Simulation summary

At the PBEsol level, Fe7Ni2 (P-3m1) (+3.6% equibiaxial strain in (0001), other strain components zero) shows a DOS within ~0.2 eV of EF of 1.091 states/eV per atom, a spin polarisation of the electronic states near the Fermi level of -69.08 %, a highest spin magnetic moment among all atomic sites of 2.693 μ_B, a MAE (positive for easy axis) of -0.026 meV per atom, a magnetocrystalline anisotropy energy density (positive for an easy axis) of -0.355 MJ/m³ and a μ_orb of the most magnetic element of 0.052 μ_B.

At the PET-OMAD-S (machine-learned potential) level, MoNb (Pm-3m) (under uniaxial strain of -2% in the [110] direction) shows a volume of 16 Å³ per atom.

According to GW (G0W0@r²SCAN), HfZrMo4O16 (C2) has a strong-absorption edge at α = 10 × 10⁴ cm⁻¹ of 4.970 eV, an optical reflectance for 589 nm light of 14.19 %, a refractive index at a wavelength of 589 nm of 2.209, a 589 nm extinction coefficient of 0.000, a refractive index at a wavelength of 193 nm of 2.718 and a 193 nm extinction coefficient of 1.453.

At the r²SCAN level, Mn2Se3 (R-3c) shows a volume of 21 Å³ per atom.

At the r²SCAN level, AlGaLaZn2 (Imm2) shows a ΔHf of -0.5 eV atom⁻¹.

At the PBEsol level, CoFe14Pd (I4/mmm) shows a DOS within ~0.4 eV of EF of 0.875 states/eV per atom, a spin polarisation of the electronic states near the Fermi level of 3.78 % and a highest spin magnetic moment among all atomic sites of 2.509 μ_B.

At the PET-OMat-S (machine-learned potential) level, LaMnOTe2 (C2/m) shows a volume of 24 Å³ per atom.

At the r²SCAN level, TaW3 (Immm) (+3% equibiaxial strain in (100), other strain components zero) shows an average nearest-neighbor distance of 2.805 angstrom, a shortest W nearest-neighbour distance of 2.798 angstrom and a maximum distance from W to its first-shell neighbors of 2.862 angstrom.

At the SevenNet-l3i5 (machine-learned potential) level, Li2O3Ta (C2/c) shows a ΔHf of -2.3 eV atom⁻¹.

According to HSE06, Ag2Pt5Zr (I4/mmm) has a volume of 16 Å³ per atom.

At the TPSS level, Ge2Si (I4/mmm) (remark: doubtful: it includes the strain energy of another functional's geometry) shows a ΔHf of 0.4 eV atom⁻¹.

According to LDA, L21 Co2GeMn (-3% biaxial strain parallel to (001)) has a volume of 11 Å³ per atom.

At the r²SCAN level, Al3In2N2Sb3 (Cm) shows a DOS within ~0.2 eV of EF of 0.094 states/eV per atom.

At the LDA level, AlCo2Si (Fm-3m) (magnetic ordering: ferromagnetic) shows a magnetic moment of 0.2 μB per atom.

At the r²SCAN level, CdI3 (C2) (+2.4% biaxial strain in the (100) plane, other dimensions held) shows an average nearest-neighbor distance of 2.839 angstrom, a shortest I nearest-neighbour distance of 2.822 angstrom and a maximum distance from I to its first-shell neighbors of 2.938 angstrom.

At the MN12-SX level, AuGaS2 (I-42d) shows an average electron effective mass of 0.12 m_0.

According to PBEsol, Cr2TiW2N5 (P3m1) (P3m1 order with 10% unlike pairs) has a lattice parameter a of 2.798 angstrom, a c lattice constant of 13.50 angstrom, a mass density of 10.69 g/cm3 and an average nearest-neighbor distance of 2.086 angstrom.

According to PBEsol+SOC, MnCo2Mg3 (P4/mmm) has a magnetic moment of 1.0 μB per atom.

At the r²SCAN level, Fe2Ni5Pt4Ru2 (Cm) shows a magnetic moment of 1.1 μB per atom.

At the r²SCAN level, Cd3Tm (Pm-3m) shows a ΔHf of -0.2 eV atom⁻¹.

According to PBEsol, B3N4Sb (Amm2) has a volume of 12 Å³ per atom.

At the PBEsol level, Mg3O8P2 (Cmce) (+2% equibiaxial strain in (001), other strain components zero) (remark: doubtful) shows a hole conductivity effective mass (directional harmonic mean) of 2.968 m_0.

According to HSE06+D3(BJ), Se2Ta (Fmm2) (+1% biaxial strain parallel to (010)) has a DOS within ~0.2 eV of EF of 0.628 states/eV per atom, a mean Fermi velocity ⟨vF⟩ of 3.446 10⁵ m/s, a strain energy per atom of 2.974 meV per atom and a mean biaxial stress (tension positive) of 2.334 GPa.

According to TASK, O4VW (I41md) (+3% axial strain along [100] at fixed cross-section) has a DOS within ~0.4 eV of EF of 0.364 states/eV per atom.

According to LDA, ordered Mg0.25Zn0.75Pt (I4/mmm) has a calculated band-gap energy of 0.0 eV.

At the PBEsol level, Ba3O6W (Fm-3m) (under an applied pressure of 10 GPa) shows a calculated band-gap energy of 2.5 eV.

According to LDA, Bi2K2Rb2Sn (R-3m) has a DOS within ~0.2 eV of EF of 1.016 states/eV per atom.

According to HSE06, CsKNaSb (P-3m1) has a calculated band-gap energy of 1.1 eV.

At the HSE06 level, Pt3Se10SnTi (P3m1) (remark: doubtful: it includes the strain energy of another functional's geometry) shows a ΔHf of -0.6 eV atom⁻¹.

At the QSGW level, alpha-HgS shows a calculated band-gap energy of 3.1 eV. When it is measured, the band gap is 2.1 eV (red form).

According to r²SCAN, F12FeGe2Mn3 (C2) has a magnetic moment of 1.1 μB per atom.

According to PBEsol+SOC, CoNi2Si4V2 (P3m1) has a DOS within ~0.2 eV of EF of 0.595 states/eV per atom, a highest spin magnetic moment among all atomic sites of 0.561 μ_B and a maximum on-site orbital magnetic moment (absolute value) of 0.017 μ_B.